Zr₃RhGa₅ [P6̄2m] by OFR2 (remark: doubtful: it includes the strain energy of another functional's geometry) -> energy of formation -0.7 eV/atom